First-principles data

alpha-quartz silicon dioxide, H interstitial neighboring a Si vacancy defect, spin-polarized, total moment 1 μB at charge state 0 and 0 μB at charge state -1, not the lowest-energy structure but a metastable one at charge state -1 / HISS / mass-weighted atomic displacement between the relaxed 0 and -1 charge states 6.95 amu^½ Å / maximum ionic displacement between the 0 and -1 charge states 1.05 Å